DFT results

PBEsol predicts that the (10-10) surface of Bi₂InPd₆ (space group #189) (6.5-Å-thick slab) has a work function Φ of 4.43 eV. LDA gives a nanosheet of HRhS₂ a CBM depth below vacuum of 5.06 eV. r2SCAN+rVV10 gives the (110) surface of ZnPt₅Co₄ (space group #123) (7.6-Å-thick slab) a net magnetic moment μ of 0.99 Bohr magnetons per atom. LDA gives the (010) surface of TiVLiSe₄ (space group #8) (3.5-Å-thick slab) a net magnetic moment μ of 0.29 Bohr magnetons per atom. r2SCAN+D3(BJ)-ATM predicts that Zr₂O (space group #58) has a mean density of states in a window of roughly ±0.2 eV centred on EF of 0.407 states/eV per atom. SevenNet-0 (machine-learned potential) predicts that Cs2HgF6 (space group Fm-3m) has a shear modulus (VRH average) of 5.55 GPa, a Hill Young's modulus EH of 14.31 GPa, a C11 of 18.40 GPa, a C12 of 7.75 GPa, a C44 of 5.71 GPa and a ν_VRH of 0.289. BEEF-vdW predicts that neutral Mn_Fe in AlFeMn₂ (space group #216) (calculated in a cell of 32 atoms) has a mean density of states in a window of roughly ±0.4 eV centred on EF of 1.227 states/eV per atom and a spin polarization near the Fermi level of 16.10 %. PBEsol gives AlMn₃Nb₂ (space group #194) a mean density of states in a window of roughly ±0.4 eV centred on EF of 1.172 states/eV per atom, a spin polarization near the Fermi level of 39.51 % and a maximum atom-resolved spin moment of 0.668 Bohr magnetons.